Relaxed structures from a DFT study of an Al vacancy near the interface of Al2O3 on Al0.25Ga0.75N(0001)

They can include metastable forms and reference structures, such as a clean host or a free molecule. Learned potentials proposed many of the starting structures, and made any amorphous part.

A periodic cell (Al141Ga112H8N150O158, charge -3), relaxed in HSE06:
569
Lattice="11.037 11.47 0 -11.92 11.47 0 -0.3357 -0.4538 23.5157" pbc="T T T"
N 0.799 10.095 0.048
N -8.432 12.357 0.02
N -6.348 14.652 0.039
N 5.132 14.658 0.021
N 2.526 4 0.123
N -0.529 4.797 0.125
N -3.636 5.498 0.069
N 2.086 15.477 0.109
N -0.971 16.267 0.125
N -4.081 16.968 0.071
N 0.357 21.563 0.068
N 0.353 1.685 0.21
N 4.71 6.291 0.199
N -4.559 8.597 0.191
N 6.918 8.593 0.176
N 3.946 9.331 0.238
N -0.096 13.158 0.175
N -3.201 13.869 0.158
N 8.281 13.872 0.155
N 4.267 17.762 0.212
N 1.732 7.081 0.26
N -1.44 7.849 0.32
N -7.533 9.331 0.262
N -2.369 10.923 0.324
N 9.111 10.923 0.328
N -5.388 11.635 0.326
N 6.098 11.638 0.287
N 1.291 18.554 0.289
N -1.883 19.316 0.329
Al -6.749 12.932 0.738
Al 4.733 12.928 0.719
Ga 1.731 13.649 0.716
Ga -9.742 13.654 0.738
Ga -4.574 15.192 0.701
Ga 6.901 15.192 0.701
Ga -1.008 3.01 0.768
Ga 1.222 5.267 0.819
Ga -1.908 6.01 0.823
Ga -4.94 6.766 0.793
Al 3.479 7.579 0.849
Ga -8.916 10.625 0.77
Ga 2.565 10.628 0.778
Ga -0.519 11.345 0.814
Ga -1.443 14.472 0.765
Ga -7.604 15.943 0.78
Ga 3.872 15.929 0.78
Ga 0.782 16.722 0.821
Ga -2.353 17.472 0.822
Ga -5.39 18.242 0.795
Ga -0.971 22.812 0.819
Ga 0.36 8.36 0.861
Ga -2.806 9.098 0.913
Ga 8.655 9.094 0.91
Al -5.813 9.837 0.874
Al 5.66 9.844 0.858
Al -3.635 12.187 0.895
Al 7.832 12.19 0.887
Al 3.043 19.043 0.861
Ga -0.091 19.823 0.863
N 4.746 12.87 2.63
N -0.968 2.973 2.713
N 4.31 4.492 2.73
N -4.96 6.801 2.741
N 6.512 6.808 2.741
N 3.383 7.548 2.709
N 5.675 9.907 2.717
N -8.931 10.669 2.727
N 2.551 10.68 2.705
N -0.537 11.386 2.73
N -6.756 12.866 2.676
N -9.771 13.639 2.707
N 1.688 13.653 2.657
N -1.416 14.448 2.709
N -4.531 15.202 2.692
N 6.949 15.2 2.687
N 3.868 15.957 2.73
N 2.953 19.032 2.742
N 1.234 5.299 2.763
N -1.871 6.019 2.767
N 0.394 8.3 2.775
N -2.753 9.094 2.822
N 8.719 9.093 2.819
N -5.823 9.892 2.755
N 10.944 11.373 2.757
N -3.686 12.156 2.766
N 7.802 12.159 2.759
N 0.792 16.777 2.764
N -2.317 17.489 2.77
N -0.053 19.781 2.799
Al -5.419 11.656 3.347
Al 6.047 11.654 3.34
Al -8.482 12.403 3.344
Ga 5.184 14.644 3.344
Ga -6.29 14.67 3.33
Ga 0.357 1.702 3.362
Ga 2.545 3.984 3.356
Ga -0.534 4.755 3.392
Ga -3.648 5.503 3.368
Ga 4.731 6.307 3.378
Al 1.681 7.058 3.384
Ga -1.39 7.82 3.409
Ga -4.518 8.58 3.417
Ga 6.927 8.599 3.432
Ga -7.612 9.365 3.358
Ga 3.858 9.382 3.395
Ga -2.295 10.895 3.418
Ga 9.151 10.892 3.401
Al 2.998 12.418 3.354
Ga -0.073 13.162 3.362
Ga -3.189 13.948 3.363
Ga 8.282 13.948 3.362
Ga 2.101 15.424 3.368
Ga -0.976 16.218 3.39
Ga -4.104 16.984 3.368
Ga 4.308 17.744 3.364
Al 1.235 18.513 3.384
Ga -1.862 19.282 3.393
Ga 0.361 21.588 3.406
Ga 0.829 10.13 3.462
N 3.023 12.651 5.136
N 4.02 9.217 5.22
N -5.419 11.65 5.245
N 6.089 11.654 5.237
N 0.311 1.722 5.319
N -2.69 2.477 5.319
N 2.539 3.968 5.306
N -0.552 4.7 5.349
N -3.668 5.545 5.318
N -6.686 6.318 5.317
N 4.799 6.264 5.323
N 1.659 7.024 5.278
N -1.473 7.805 5.346
N -7.643 9.389 5.307
N 0.607 10.07 5.287
N -8.524 12.366 5.261
N -0.142 13.206 5.311
N -3.148 13.955 5.32
N -6.278 14.669 5.286
N 5.238 14.712 5.29
N 2.077 15.5 5.308
N -1.004 16.187 5.348
N -4.113 17.015 5.319
N 1.219 18.526 5.28
N -1.872 19.311 5.341
N -4.498 8.561 5.364
N 7.037 8.553 5.369
N -10.655 10.135 5.35
N 9.178 10.843 5.353
N -2.359 10.857 5.357
Ga 2.091 2.195 5.949
Al -0.977 2.959 5.949
Ga -4.062 3.737 5.922
Ga 4.319 4.499 5.897
Ga -1.878 6.025 5.926
Al -4.948 6.803 5.911
Al 6.516 6.818 5.906
Ga -8.049 7.578 5.917
Ga 3.428 7.621 5.912
Ga 0.357 8.365 5.934
Al -2.733 9.091 5.928
Al 8.741 9.086 5.936
Ga -5.845 9.867 5.915
Ga 5.594 9.867 5.909
Al -8.93 10.633 5.928
Ga 7.825 12.149 5.925
Ga -3.647 12.155 5.927
Ga -6.751 12.896 5.905
Ga 4.689 12.882 5.886
Ga 1.677 13.635 5.927
Al -1.413 14.425 5.945
Ga -4.511 15.208 5.919
Ga 3.871 15.955 5.882
Ga -2.324 17.501 5.923
Ga -0.092 19.804 5.942
Ga -0.096 -0.076 5.965
Ga 1.224 5.269 5.952
Ga -0.505 11.374 5.957
Ga 0.773 16.738 5.953
N 4.268 4.485 7.844
N -4.946 6.808 7.803
N 6.532 6.807 7.804
N -2.731 9.1 7.834
N 8.763 9.102 7.838
N -8.912 10.608 7.831
N 3.828 15.97 7.835
N -0.056 -0.048 7.927
N 2.056 2.226 7.931
N -0.978 2.904 7.864
N -4.036 3.705 7.88
N 1.25 5.223 7.937
N -1.864 6.006 7.874
N -8.046 7.625 7.874
N 3.433 7.611 7.882
N 0.338 8.305 7.898
N -5.896 9.877 7.867
N 5.596 9.877 7.874
N -0.521 11.431 7.93
N -3.65 12.184 7.893
N 7.845 12.178 7.891
N -6.766 12.914 7.86
N 4.725 12.923 7.855
N 1.607 13.715 7.926
N -1.428 14.384 7.863
N -4.487 15.174 7.877
N 0.803 16.71 7.937
N -2.304 17.488 7.869
N -0.091 19.792 7.894
N 2.561 10.605 8.105
Ga -6.721 6.292 8.408
Ga 4.748 6.305 8.408
Ga -4.513 8.618 8.434
Ga 6.954 8.627 8.428
Ga -6.295 14.707 8.441
Ga 5.181 14.695 8.428
Al 0.328 1.692 8.542
Al -2.733 2.45 8.457
Al 2.57 3.974 8.48
Ga -0.569 4.722 8.502
Ga -3.637 5.521 8.466
Ga 1.681 7.07 8.501
Ga -1.413 7.796 8.497
Al -7.621 9.378 8.468
Al 3.836 9.398 8.462
Ga -10.671 10.098 8.536
Ga 0.832 10.109 8.501
Ga -2.279 10.893 8.491
Ga 9.188 10.891 8.497
Ga -5.42 11.663 8.501
Ga 6.041 11.66 8.493
Ga -8.526 12.393 8.51
Ga 2.941 12.364 8.47
Al -0.103 13.156 8.529
Al -3.172 13.922 8.457
Al 2.127 15.435 8.467
Ga -1.014 16.189 8.499
Ga -4.085 16.999 8.463
Ga 1.238 18.525 8.508
Ga -1.863 19.267 8.504
N -2.7 2.475 10.344
N -6.708 6.283 10.335
N 4.774 6.267 10.339
N -3.145 13.945 10.347
N 2.652 3.977 10.397
N -3.669 5.539 10.421
N -4.542 8.699 10.375
N 6.954 8.693 10.376
N -7.626 9.415 10.37
N 3.891 9.381 10.403
N -6.315 14.736 10.384
N 5.166 14.748 10.377
N 2.209 15.465 10.392
N -4.107 17.007 10.419
N 0.305 1.683 10.5
N -0.603 4.697 10.481
N 1.694 7.024 10.494
N -1.424 7.755 10.457
N -10.626 10.048 10.507
N 0.817 10.032 10.533
N -2.275 10.889 10.452
N 9.219 10.886 10.451
N -5.463 11.674 10.468
N 6.027 11.676 10.474
N -8.553 12.361 10.485
N 2.936 12.399 10.508
N -0.139 13.158 10.5
N -1.046 16.173 10.479
N 1.253 18.503 10.49
N -1.852 19.231 10.457
Ga -4.076 3.718 10.909
Ga 1.234 5.205 10.886
Ga 6.503 6.869 10.948
Ga -4.513 15.188 10.914
Ga 0.792 16.67 10.885
Al -1.022 2.935 11.038
Al 4.384 4.56 10.983
Ga -4.973 6.868 10.953
Ga -7.981 7.596 10.968
Ga 3.501 7.595 10.971
Ga -2.726 9.109 10.991
Ga 8.75 9.108 10.991
Al -5.882 9.907 10.983
Al 5.601 9.9 10.988
Al 2.556 10.604 11.028
Ga 7.837 12.162 11.048
Ga -6.795 12.981 11.024
Ga 4.679 12.987 11.018
Ga 1.651 13.701 11.05
Al -1.458 14.402 11.033
Al 3.942 16.032 10.976
Ga 2.085 2.232 11.06
Ga 0.34 8.262 11.137
Al -8.924 10.602 11.11
Ga -3.638 12.16 11.05
Ga -0.099 19.727 11.142
Ga -1.941 6.012 11.163
Ga -11.98 11.289 11.178
Ga -0.498 11.284 11.173
Ga -2.381 17.48 11.164
H -3.624 12.211 12.592
H 7.912 12.217 12.589
O 1.151 4.983 12.724
O -4.873 7.346 12.725
O 6.603 7.334 12.725
O -6.143 9.902 12.728
O 5.366 9.896 12.741
O 0.699 16.461 12.723
O -7.6 7.48 12.776
O 3.881 7.462 12.783
O -2.408 8.964 12.824
O -4.582 14.844 12.755
O 6.902 14.851 12.753
O -7.19 16.216 12.759
O 4.294 16.236 12.75
O -2.847 20.431 12.822
O -1.068 2.972 12.871
O -8.884 10.789 12.912
O 2.597 10.794 12.889
O -7.175 13.481 12.854
O 4.321 13.5 12.861
O -1.511 14.447 12.87
O 1.883 2.421 12.993
O -2.474 6.111 13.009
O -0.261 10.749 13.01
O 1.446 13.907 12.995
O -2.912 17.586 13.009
O -0.679 22.196 12.992
O 0.227 7.874 13.063
O -0.204 19.35 13.053
Al -3.762 19.118 13.547
Al -3.312 7.648 13.551
Al -6.225 14.848 13.624
Al 5.257 14.862 13.621
Al -2.718 2.846 13.741
Al 0.518 3.552 13.66
Al -6.151 8.287 13.689
Al 5.323 8.281 13.685
Al -3.155 14.319 13.743
Al 0.087 15.011 13.653
Al 3.992 6.029 13.801
Al 0.832 6.369 13.78
Al -7.306 10.729 13.83
Al 4.169 10.718 13.807
Al 3.551 17.506 13.796
Al 0.389 17.841 13.783
Al -0.894 9.209 13.927
Al -1.344 20.665 13.936
Al -8.588 13.625 13.983
Al 2.901 13.631 13.973
Al -10.336 11.152 14.189
Al 1.154 11.157 14.167
O -0.369 5.364 14.607
O -3.22 12.749 14.625
O 8.251 12.75 14.629
O -0.813 16.857 14.617
O 1.965 17.641 14.649
O 2.405 6.158 14.653
Al -2.151 5.704 14.792
O -4.51 8.558 14.754
O 6.97 8.55 14.754
O -6.371 11.863 14.819
O 5.102 11.852 14.813
O 3.711 15.007 14.85
Al -2.592 17.18 14.793
O -6.374 6.777 14.914
O 5.106 6.763 14.92
O -7.23 9.303 14.866
O 4.242 9.295 14.859
O -7.765 14.986 14.855
O -2.454 3.951 15.049
O -1.903 7.595 14.996
O -8.816 12.158 15.002
O 2.662 12.171 14.998
O -2.894 15.427 15.048
O -2.336 19.077 14.995
O 0.441 0.798 15.063
O 0.76 9.661 15.124
O -1.991 10.192 15.12
O 9.484 10.193 15.113
O 0.014 12.276 15.063
O -5.225 14.375 15.088
O 6.249 14.377 15.086
O 0.316 21.123 15.131
Al -1.734 11.914 15.245
Al 9.727 11.915 15.257
O 0.837 3.347 15.397
Al -4.867 12.549 15.432
Al 6.599 12.547 15.425
O 0.389 14.831 15.396
O -3.962 5.842 15.541
O -4.397 17.316 15.543
Al -3.46 9.533 15.834
Al 8.015 9.532 15.831
Al -4.966 7.236 16.004
Al 6.509 7.233 16.004
Al -3.976 4.13 16.183
Al -4.414 15.602 16.184
Al -0.124 4.734 16.326
Al 4.067 12.215 16.344
Al -0.563 16.212 16.327
Al 2.353 6.337 16.422
O -4.204 10.999 16.399
O 7.278 11.001 16.397
Al -7.401 12.218 16.356
Al 1.915 17.81 16.42
Al 4.026 9.02 16.547
Al 0.114 13.4 16.55
Al 0.551 1.923 16.556
Al -7.448 9.023 16.554
Al -7.561 15.321 16.595
Al 3.918 15.323 16.591
O -8.964 8.094 16.729
O 2.508 8.091 16.727
O -1.165 1.274 16.781
O -1.734 5.686 16.821
Al 0.988 9.114 16.767
O -1.604 12.751 16.77
O -2.176 17.165 16.83
Al 0.55 20.578 16.776
O 0.745 6.117 16.89
Al -1.839 7.466 16.908
O 0.308 17.595 16.893
Al -2.279 18.944 16.911
O -3.496 8.171 16.982
O -5.76 12.793 17.034
O 5.712 12.791 17.027
O -3.935 19.644 16.984
O -8.094 13.727 17.148
O 3.383 13.731 17.144
O -6.169 7.943 17.221
O 5.308 7.941 17.219
O -5.984 15.873 17.242
O 5.495 15.876 17.24
O 3.275 5.106 17.288
O -0.672 8.768 17.298
O -7.524 10.654 17.297
O 3.951 10.651 17.29
O 2.836 16.582 17.287
O -1.11 20.243 17.304
O -0.207 3.4 17.549
O -0.649 14.878 17.549
O -2.984 3.695 17.666
O -3.423 15.167 17.665
Al -4.747 11.742 17.923
Al 6.727 11.744 17.918
Al -2.3 13.85 17.945
Al -1.864 2.377 17.951
O -10.416 12.784 17.993
O 1.06 12.796 17.994
O -9.912 9.801 18.365
O 1.561 9.804 18.355
Al -2.398 5.24 18.557
O -3.427 12.568 18.637
O 8.048 12.565 18.641
Al -2.839 16.71 18.559
Al -8.641 13.706 18.83
Al 2.84 13.71 18.828
O -1.758 7.113 18.858
Al -6.414 7.584 18.944
Al 5.061 7.581 18.943
O -2.193 18.598 18.869
Al -1.201 9.205 18.975
Al -1.644 20.666 18.983
O -5.577 10.702 19.086
O 5.902 10.697 19.078
Al -10.401 11.382 19.102
Al 1.078 11.386 19.095
Al -6.03 16.013 19.066
Al 5.45 16.017 19.063
O 2.103 3.586 19.209
Al 2.925 5.216 19.245
O 3.735 8.727 19.246
O -2.801 10.015 19.204
O 8.681 10.015 19.21
Al -7.397 10.566 19.215
Al 4.078 10.565 19.207
O -0.638 10.921 19.178
O 1.663 15.064 19.209
Al 2.488 16.69 19.245
O -1.077 22.385 19.192
Al 0.273 3.365 19.336
O 4.647 5.916 19.295
O -7.74 8.731 19.26
Al -0.167 14.837 19.333
O 4.207 17.392 19.295
O 1.686 6.559 19.36
O 1.246 18.034 19.365
O -0.924 2.057 19.481
O -0.832 4.843 19.479
Al 1.938 8.365 19.52
O -8.524 11.991 19.468
O 2.956 11.993 19.455
O -1.366 13.532 19.479
O -7.134 14.661 19.539
O 4.345 14.67 19.536
O -1.276 16.319 19.482
Al 1.501 19.836 19.534
O -3.946 5.117 19.575
Al -2.077 11.861 19.564
Al 9.4 11.855 19.566
O -4.388 16.585 19.576
Al -0.188 6.569 19.686
Al -4.371 9.6 19.728
Al 7.106 9.598 19.721
Al -0.627 18.041 19.694
O -4.993 8.014 19.81
O 6.489 8.01 19.802
O 0.115 8.42 19.945
O -0.32 19.895 19.961
O -10.338 11.122 21.02
O 1.139 11.124 21.003
O 0.542 3.535 21.216
O 3.046 5.029 21.17
O -7.502 10.527 21.191
O 3.975 10.525 21.17
O -5.209 13.479 21.224
O 6.274 13.487 21.213
O 0.101 15.009 21.211
O 2.606 16.509 21.17
O -9.432 8.591 21.35
O 2.044 8.591 21.331
O -2.643 11.994 21.285
O 8.837 11.993 21.289
O -0.68 6.28 21.447
O -8.525 13.668 21.424
O 2.952 13.672 21.407
Al -6.698 14.326 21.442
Al 4.781 14.329 21.441
O -6.131 16.151 21.415
O 5.348 16.16 21.416
O -2.544 3.768 21.478
Al -3.892 5.047 21.528
O -4.25 9.674 21.494
O 7.233 9.669 21.488
O -2.987 15.235 21.48
Al -4.333 16.513 21.529
O -1.116 17.752 21.455
O -3.47 6.845 21.603
O -6.664 7.558 21.6
O 4.813 7.555 21.582
O -1.466 9.195 21.604
Al 0.474 9.522 21.635
Al -8.744 11.842 21.56
Al 2.734 11.842 21.553
O -3.908 18.31 21.601
O -1.904 20.664 21.62
Al 0.029 20.988 21.638
Al -0.89 4.465 21.736
Al -1.331 15.932 21.736
Al 2.234 3.555 21.762
Al -4.861 7.992 21.768
Al 6.616 7.988 21.76
Al -3.595 13.507 21.785
Al 7.884 13.511 21.782
Al 1.795 15.028 21.751
Al 4.462 5.812 21.858
Al -7.813 8.922 21.916
Al 3.662 8.923 21.903
Al 4.021 17.282 21.867
Al -1.857 7.46 22.016
Al -2.737 10.392 22.029
Al 8.738 10.391 22.03
Al -2.3 18.926 22.022
H 0.01 1.21 22.707
H -0.45 12.684 22.673
H 1.359 6.645 22.758
H -5.692 11.16 22.818
H 5.799 11.164 22.781
H 0.927 18.121 22.786
N 2.712 11.904 23.511
